Computed values

Ba2SiSe2S2 (space group P21/m); DFT-PBEsol; formation energy: -1.57 eV per atom
CuNiCoZr (space group Pmmm); DFT-HSE06; formation energy: -0.06 eV per atom